We ran HSE06 on O substituting for As next to Te substituting for As in ZB gallium arsenide (charge +1, spin 1/2, about C1 symmetry, nucleus: As with 4 Ga at 2.44 to 2.46 Å, 2.46 Å from the atom with the most spin) (remark: this charge is never the stable one) and found that its CQ(⁷⁵As) is 16.9 MHz, its EFG asymmetry (Vxx − Vyy)/Vzz is 0.73, its N↑ − N↓ in the atom's Voronoi cell is 0.052 electrons, its s-orbital spin population in the atom's PAW sphere is 0.004 electrons, its atomic p spin population ρp (PAW sphere) is 0.019 electrons and its d-orbital spin population in the atom's PAW sphere is 0.002 electrons.